Formula	Case	Theory	Remark	Stable charge across the gap of Si0.75Ge0.25 [e]
B on Si's site with added H near the interface of pseudomorphic Si0.75Ge0.25 on Si(001)	at a depth of 7.5 Å in the Si from interface 1	DFT-r2SCAN	one site in one model; shallow levels aren't counted	0.00
near-interface V_O, SiO2 on Si-strained Si0.75Ge0.25(110)	layer: amorphous SiO2, distance from interface 2: 3.4 Å, bonded atoms: 2 Si	DFT-HSE06	one site in one model; shallow levels aren't counted	0.00
regular Hf atom (as a self-trapping site) near the interface of HfO2/SiO2 on Si0.75Ge0.25(001) strained to Si	0.7 Å into the amorphous SiO2 from interface 2, the first interface of SiO2 with HfO2, at a site bonded to 5 O	DFT-HSE06	one site in one model; shallow levels aren't counted	0.00